Simulation summary

- tetragonal Sm$_{2}$Ru$_{5}$Ga$_{9}$ (I4/mmm), (101) face: DFT-r2SCAN surface energy σ 1.70 J/m²
- trirutile-type magnesium tantalate, (100) face: r²SCAN+rVV10 surface energy σ 1.52 J/m²
- tetragonal Pd$_{5}$TlSe (P4/mmm), (001) face: DFT-r2SCAN surface energy σ 0.80 J/m²
- Sr23BeHf4O32 (Cm), (110) surface: DFT-r2SCAN surface energy σ 0.67 J/m²
- clinoenstatite (magnesium metasilicate) (P2$_{1}$/c), (110) face: DFT-r2SCAN surface energy σ 1.11 J/m²
- orthorhombic HfZnAl (Imma), (013) face: DFT-PBEsol surface energy σ 1.93 J/m²
- monoclinic CdAl$_{4}$O$_{7}$ (C2/c), (100) face: DFT-r2SCAN surface energy σ 1.35 J/m²
- cubic Mo$_{3}$Rh (Pm-3n), (100) face, another cut: DFT-r2SCAN surface energy σ 2.96 J/m²
- cubic NbO (niobium monoxide) (Pm-3m), (100) face: r²SCAN+rVV10 surface energy σ 1.93 J/m²
- hexagonal Zr$_{4}$GaC$_{3}$ (P6$_{3}$/mmc), (0001) face: DFT-r2SCAN surface energy σ 2.06 J/m²
- Zn3P2S8 (P-4n2), (212) surface: DFT-r2SCAN (remark: perhaps lowered by a distortion) surface energy σ 0.41 J/m²
- Mg3HgZn12Te16 (I-4m2), (100) surface: DFT-r2SCAN surface energy σ 0.31 J/m²
- Ba(BrO3)2 (C2/c), (110) surface: DFT-r2SCAN surface energy σ 0.30 J/m²
- Ag2S3 (Fdd2), (120) surface: r²SCAN+rVV10 (remark: may be polar) surface energy σ 0.43 J/m²
- rhombohedral Bi$_{2}$InS$_{4}$ (R-3m), (0001) face: r²SCAN+rVV10 surface energy σ 0.15 J/m²
- orthorhombic SrIBr (strontium bromide iodide) (Pnma), (201) face: r²SCAN+rVV10 surface energy σ 0.37 J/m²